Calculated properties

With anisotropic Eliashberg theory in PBEsol, we obtain for IrLaP [I41md, no. 109] an anisotropic Eliashberg T_c of 6.0 K. In the lab, it shows a superconducting temperature of 5.3 K.